First-principles data

HISS predicts that a Ga dangling bond (backed by three N) after H addition, near the interface of Si3N4 on the polar faces of GaN (0.6 Å inside GaN from interface 1, Si3N4/GaN on the (0001) Ga face) (remark: one site in one model; shallow levels aren't counted; a lower structure may be missing; a form with H as a separate proton is probably lower) has a stable charge across the gap of GaN of 0.00 e.